Simulation summary

Calculations on NiSi2 (Fm-3m) with WC yield a DOS within ~0.2 eV of EF of 0.305 states/eV per atom and a mean magnitude of the group velocity on the Fermi surface of 6.872 10⁵ m/s. With LDA, we obtain for the (110) surface of L10 CoNi (P4/mmm) (8.6 Å thick layer) a DOS within ~0.2 eV of EF of 1.395 states/eV per atom, a DOS spin polarization near EF of -74.71 % and a maximum site-projected spin moment of 1.831 Bohr magnetons. With PBEsol, we obtain for the (11-20) surface of rhombohedral AuCu3 (R-3m) (4.0 Å thick layer) (remark: doubtful: the k-mesh, or the interpolation on it, may be too coarse) a DOS within ~0.2 eV of EF of 0.303 states/eV per atom. Calculations on the (110) surface of orthorhombic TiWSi4 (F222) (4.1 Å thick layer) with rev-vdW-DF2 yield a DOS within ~0.2 eV of EF of 0.607 states/eV per atom. With PBEsol, we obtain for the (11-20) surface of MnVC2 (P-6m2) (5.4 Å film) (remark: doubtful) a DOS within ~0.2 eV of EF of 0.887 states/eV per atom. Calculations on the (110) surface of cubic Li2AgAl (F-43m) (6.6 Å thick layer) with PBE (remark: doubtful) yield a DOS within ~0.2 eV of EF of 0.421 states/eV per atom. With LDA, we obtain for a film with its surfaces parallel to the (100) planes of WP (≈11 Å thick, P → Sb substitution at the outermost P sites) a DOS within ~0.2 eV of EF of 0.442 states/eV per atom. Calculations on the (010) surface of orthorhombic TaNbAsP (Imm2) (6.8 Å thick layer) with revPBE yield a DOS within ~0.2 eV of EF of 0.586 states/eV per atom. With PBEsol, we obtain for the (110) surface of L10 NiFe (3.5 Å thick layer) a DOS within ~0.2 eV of EF of 1.032 states/eV per atom, a DOS spin polarization near EF of -63.15 % and a maximum site-projected spin moment of 2.858 Bohr magnetons. With MS2, we obtain for hcp Fe (P63/mmc) a DOS within ~0.2 eV of EF of 1.140 states/eV per atom and a mean magnitude of the group velocity on the Fermi surface of 3.813 10⁵ m/s. Calculations on the (100) surface of monoclinic Ti2SiGe3 (C2) (8.7 Å thick layer) with rev-vdW-DF2 yield a DOS within ~0.2 eV of EF of 0.558 states/eV per atom. Calculations on the (110) surface of tetragonal Fe2CoPd (P4/mmm) (7.6 Å thick layer) with PBE yield a DOS within ~0.2 eV of EF of 0.902 states/eV per atom and a maximum site-projected spin moment of 2.977 Bohr magnetons. With LDA, we obtain for Mn2ZnAl (P4/mmm) a DOS within ~0.2 eV of EF of 0.698 states/eV per atom, a mean magnitude of the group velocity on the Fermi surface of 3.638 10⁵ m/s, a DOS spin polarization near EF of -53.00 % and a maximum site-projected spin moment of 2.764 Bohr magnetons. With PBEsol, we obtain for the (001) surface of Co2Si-type Ni2Ge (14.6 Å thick layer) a DOS within ~0.2 eV of EF of 0.543 states/eV per atom. With LDA, we obtain for the (010) surface of orthorhombic CoFe2 (Cmmm) (5.9 Å thick layer) (remark: doubtful) a DOS within ~0.2 eV of EF of 0.881 states/eV per atom and a DOS spin polarization near EF of -32.85 %. Calculations on hexagonal NbS (P-6m2) with PBEsol yield a DOS within ~0.2 eV of EF of 0.594 states/eV per atom and a mean magnitude of the group velocity on the Fermi surface of 5.865 10⁵ m/s. With PBEsol, we obtain for the (0001) surface of AuAg3 (P63/mmc) (9.4 Å film) (remark: doubtful) a DOS within ~0.2 eV of EF of 0.195 states/eV per atom. With PBE, we obtain for the (110) surface of orthorhombic Fe2PtPd (Pmmm) (6.5 Å thick layer) a DOS within ~0.2 eV of EF of 0.864 states/eV per atom, a DOS spin polarization near EF of -66.11 % and a maximum site-projected spin moment of 3.024 Bohr magnetons. With PBE, we obtain for the (001) surface of TiN (12.6 Å thick layer) a DOS within ~0.2 eV of EF of 0.352 states/eV per atom. With PBE, we obtain for the (010) surface of orthorhombic TiTaAl4 (Amm2) (7.8 Å thick layer) a DOS within ~0.2 eV of EF of 0.505 states/eV per atom. Calculations on corundum V2O3 (R-3c) with PBE+D2 (remark: doubtful) yield a DOS within ~0.2 eV of EF of 0.272 states/eV per atom and a DOS spin polarization near EF of 29.80 %. Calculations on the (001) surface of tetragonal MgCuAs (P4/nmm) (12.6 Å thick layer) with RPBE (remark: doubtful) yield a DOS within ~0.2 eV of EF of 0.075 states/eV per atom. With PBEsol, we obtain for the (10-10) surface of trigonal IrPd3 (P-3m1) (4.7 Å thick layer) a DOS within ~0.2 eV of EF of 1.370 states/eV per atom. With PBEsol, we obtain for a film with its surfaces parallel to the (111) planes of Ru (≈11 Å thick, Ru → Co substitution at the outermost Ru sites) a DOS within ~0.2 eV of EF of 1.178 states/eV per atom, a DOS spin polarization near EF of -16.17 % and a maximum site-projected spin moment of 1.688 Bohr magnetons. With PBEsol, we obtain for the (110) surface of orthorhombic HfTiGe2Si2 (F222) (10.7 Å thick layer) a DOS within ~0.2 eV of EF of 0.478 states/eV per atom. Calculations on the (0001) surface of 4H-Ag (P63/mmc) (11.8 Å thick layer) with PBE+rVV10L yield a DOS within ~0.2 eV of EF of 0.287 states/eV per atom. Calculations on the (110) surface of W (6.7 Å thick layer) with PBEsol yield a DOS within ~0.2 eV of EF of 0.892 states/eV per atom. Calculations on a film with its surfaces parallel to the (11-20) planes of VTaC2 (t_film ≈ 9 Å, surface ∥ parent {110}_cubic, outermost V → W) with WC yield a DOS within ~0.2 eV of EF of 0.442 states/eV per atom. With PBEsol, we obtain for monoclinic Fe5Ni2 (C2/m) a DOS within ~0.2 eV of EF of 1.052 states/eV per atom, a DOS spin polarization near EF of -18.10 % and a maximum site-projected spin moment of 2.371 Bohr magnetons. Calculations on rock salt InN (Fm-3m) with PBE yield a DOS within ~0.2 eV of EF of 0.014 states/eV per atom. Calculations on monoclinic Ag2CuAl2 (C2/m) with PBE yield a DOS within ~0.2 eV of EF of 0.267 states/eV per atom, a polycrystalline shear modulus in the Voigt-Reuss-Hill approximation of 25.58 GPa and a Young's modulus (Voigt–Reuss–Hill average) of 70.71 GPa. With PBE, we obtain for the (001) surface of orthorhombic W2MoSi6 (Immm) (4.8 Å thick layer) a DOS within ~0.2 eV of EF of 0.890 states/eV per atom.